DFT results

one-shot HSE06 on r²SCAN+rVV10 orbitals and geometries gives a freestanding (101)-oriented tetragonal HfO<sub>2</sub> (P42/nmc) thin film with a thickness of 6 cation layers (indexed on a 3.6 × 3.6 × 5.2 Å cell, with 2 H2O taken up on each face per 45 Å² cell) (remark: this method missed its lab check; sensitive to the arrangement of H; the k-mesh can miss a band edge) an ionisation energy (from the bulk band edge, face with the higher vacuum level) of 8.21 eV and an ionisation energy (from the bulk band edge, face with the lower vacuum level) of 8.13 eV.

one-shot HSE06 on r²SCAN+rVV10 orbitals and geometries predicts that a freestanding (001)-oriented tetragonal Hf<sub>0.5</sub>Zr<sub>0.5</sub>O<sub>2</sub> (P42/nmc) thin film with a thickness of 6 cation layers (indexed on a 3.6 × 3.6 × 5.2 Å cell, Hf and Zr in alternate planes, at -1.5% biaxial strain, bare) (remark: this method missed its lab check; the k-mesh can miss a band edge) has an ionisation energy (from the bulk band edge, mean of both faces) of 8.94 eV.

one-shot HSE06 on r²SCAN+rVV10 orbitals and geometries gives a freestanding (010)-oriented ZrO<sub>2</sub> thin film 4 cation layers thick, cut from the ferroelectric orthorhombic Pca2_1 phase (polar axis c, with 2 × (O replaced by 2 F) on each face per 27 Å² cell) (remark: this method missed its lab check; it may have no barrier to the lower form; only metastable; the k-mesh can miss a band edge) an ionisation energy (from the bulk band edge, face with the higher vacuum level) of 10.49 eV and an ionisation energy (from the bulk band edge, face with the lower vacuum level) of 8.73 eV.